DFT results

- Mo diffusion along the coincidence interface of Ru(0001) with Si-terminated 3C-SiC(111), matched at 4:3 surface cells, rotated by 30°, SiC strained by 1.4% and 1.4%: RPBE (remark: the same calculation in r2SCAN missed its lab check; an idealized interface) relative energy of substitutional Mo, referenced to the most stable Mo state there 0.00 eV, substitutional molybdenum–ruthenium vacancy pair energy relative to the most stable molybdenum state there 1.91 eV
- Mo diffusing along the Σ11 (113)[11̄0] STGB of fcc Rh: RPBE (remark: the same calculation in r2SCAN missed its lab check) relative energy of substitutional Mo, referenced to the most stable Mo state there 0.00 eV, substitutional molybdenum–rhodium vacancy pair energy relative to the most stable molybdenum state there 1.37 eV
- Mo diffusion along the [12̄10] symmetric tilt boundary with a (101̄3) boundary plane in hcp Ru: RPBE (remark: the same calculation in r2SCAN missed its lab check) relative energy of substitutional Mo, referenced to the most stable Mo state there 0.00 eV, substitutional molybdenum–ruthenium vacancy pair energy relative to the most stable molybdenum state there 1.88 eV